DFT results

crystal; space group; case; theory; remark; result
CHCHCHCHCHCH adsorbed on the Rh(111) surface; -; -; optB88-vdW//rev-vdW-DF2; the same calculation in rev-vdW-DF2 missed its lab check; reaction energy of formation from gaseous CH₄ and gaseous H₂ 4.96 eV
hydrogen-covered silicon (110) surface; -; "reaction SiHCl3(g) + H* → SiHCl2* + HCl(g) (exchange with a surface group; the two bonds swap partners) at a surface Si atom, 1.25 nm² surface cell"; transition-state theory on ωB97M-V//r2SCAN+rVV10 with a CCSD(T) cluster correction; not checked against measurements; "log10 of the reaction rate per free site in s⁻¹ from the gas at 1 Torr and 400 °C -16.9; log10 of the reaction rate per free site in s⁻¹ from the gas at 1 Torr and 600 °C -12.5; log10 of the reaction rate per free site in s⁻¹ from the gas at 1 Torr and 800 °C -9.7; log10 of the reaction rate per free site in s⁻¹ from the gas at 1 Torr and 1000 °C -7.7; log10[k(400 °C)/s⁻¹], starting from the adsorbed state -8.0; log10[k(600 °C)/s⁻¹], starting from the adsorbed state -3.2"
CN(ads) on CoSi(100), mixed Co–Si termination; -; surface cell area 1.17 nm²; rev-vdW-DF2; "the surface itself rearranges; at best metastable in rev-vdW-DF2; may be far too high, as forms that rebuild the surface were set aside"; "work function Φ at 11.9 nm⁻² 8.31 eV; Δq_Bader per adsorbate (mean, negative for electron gain) at 11.9 nm⁻² -0.87 e"
α-cristobalite SiO₂(101) surface with 4.9 single silanol groups per nm²; -; "N atom (in C4H14N3Sn; bonded to 2 H and Sn; accepting an H bond from O) of the adsorbed product of the step O-Sn(NMe2)3* + NH3 → O-Sn(NH2)(NMe2)2* + HNMe2 (earlier: Sn(NMe2)4 binds at O-H and loses NMe2 as HNMe2), θ = 0.61 nm⁻²"; PBEsol ΔSCF on r2SCAN+rVV10 geometries; "its lab check passed, but had no case like this; the product may have lower forms"; N 1s core ionization energy (relative to the vacuum level of the surface with no adsorbate, calibrated using one experimental peak) 404.74 eV
pristine β-Si₃N₄(0001); -; "C atom (in C2H5Zn; bonded to 2 H, C and Zn, and to Si of the surface) of reacted ZnEt2 (split into C2H5Zn (on N and Si) and C2H5 (on Si)), θ = 0.67 nm⁻²"; HSE06 ΔSCF on r2SCAN+rVV10 geometries; "not checked against measurements; the surface is metastable, as it has a lower form; other products may be lower"; core-level C 1s binding-energy shift (relative to C bonded to 2 H, C and Zn in gaseous ZnEt2) 0.80 eV
first transition state in the aqueous cleavage of the In-O bond of In(OH)F(H2O)-OIn(OH)2(H2O) (a cluster model of In2O3) by H2O2 (keeping its O-O bond); -; "3 further explicit waters, etchant at 1 mol/L, a path on which the metal first binds the new group; at this point: In-O forms"; ωB97M-V/SMD//B3LYP-D4; -; "Wiberg bond order between the central In and the leaving O 0.41; IAO-derived charge of the indium center 1.62 e; partial charge on the leaving oxygen from intrinsic atomic orbital analysis -0.89 e; Wiberg bond index of the forming In–O bond 0.06"
dissociation step *CH₂C(C)CCHCHC(C)CCHO → *CCHCHC(C)CCHO + *CH₂CC on the (0001) facet of Ru; -; -; RPBE//rev-vdW-DF2; not checked against measurements; reaction energy with each species adsorbed separately -0.37 eV
polar o-phase (Pca21) ZrO₂(001) with CoAl(110) top and bottom contacts shorted together; -; ferroelectric thickness 8 cation layers, mismatch strain applied to CsCl-type CoAl, abrupt junctions, one domain, P referred to centrosymmetric cubic fluorite, layer 1 next to the electrode that P points away from; r2SCAN+rVV10; "not checked against measurements; the electrode is strained by up to 6.5%"; "layer-resolved out-of-plane cation–anion polar shift (cation layer 2) 0.34 Å; layer-resolved out-of-plane cation–anion polar shift (cation layer 3) 0.34 Å; layer-resolved out-of-plane cation–anion polar shift (cation layer 4) 0.34 Å; layer-resolved out-of-plane cation–anion polar shift (cation layer 5) 0.35 Å; layer-resolved out-of-plane cation–anion polar shift (cation layer 6) 0.36 Å; layer-resolved out-of-plane cation–anion polar shift (cation layer 7) 0.37 Å"
Ta((CH3)3CN)(N(CH3)2)2 adsorbed on Al-terminated Al3Ta(110); -; -; rev-vdW-DF2; -; "Bader charge on the adsorbate (net) -0.86 e; adsorption-induced work function change at a coverage of one adsorbate per 1.86 nm² -0.71 eV; largest harmonic frequency of the adsorbed species 3027 cm^-1"
gas-phase DEA channel RuO₂(OH) + e⁻ → RuO₂ + OH⁻; -; -; r2SCAN-D4//ωB97X-D3(BJ); not checked against measurements; reaction threshold energy from thermochemistry at 0 K 2.16 eV
NiSi2; Fm-3m; free-standing 0.38 nm thick (110) film, 2 atomic layers; PBEsol on rescaled r2SCAN geometries; this method missed its lab check on elements' work functions; work function 4.54 eV
gas-phase DEA reaction CHBr₃ + e⁻ → CBr₃⁻ + H; -; -; B2GP-PLYP-D3(BJ)//ωB97X-D3(BJ); not checked against measurements; reaction threshold energy from thermochemistry at 0 K 1.63 eV